Simulation summary

With transition-state theory on r²SCAN+rVV10, we obtain for a Si adatom on Re(0001) (remark: this method missed its lab check on barriers) a hopping rate per path in the easiest direction at 25 °C of 1.8e+08 s⁻¹, a hopping rate per path in the easiest direction at 100 °C of 1.4e+09 s⁻¹, a hopping rate per path in the easiest direction at 250 °C of 1.4e+10 s⁻¹ and a hopping rate per path in the easiest direction at 400 °C of 4.8e+10 s⁻¹.